DFT results

| Formula | Space group | Theory | Specific latent heat of fusion [kJ/kg] |
|---|---|---|---|
| sodium yttrium fluoride | P3 | PET-MAD corrected by r²SCAN | 304 |